Calculated properties

compound & case & method & remark & E$_{TS}$ relative to the gas-phase reactant [eV] \\
\hline
CH$_{3}$CH$_{2}$I* → C$_{2}$H$_{5}$* + I* on Ru(0001) precovered with 1.3 cod nm⁻² & 1.59 nm² cell, cod: 1,5-cyclooctadiene & rev-vdW-DF2 & this method missed its lab check on clean surfaces' barriers; any barrier to entering the layer is left out; further bonds break past the saddle & -1.15 \\
HCOOH* dissociation to COOH* and H* on the PhEt-covered Mo(321) surface (1.2 PhEt/nm²) & 1.67 nm² cell, PhEt: ethylbenzene & optB88-vdW//rev-vdW-DF2 & the same calculation in rev-vdW-DF2 missed its lab check on clean surfaces' barriers; any barrier to entering the layer is left out & -1.43 \\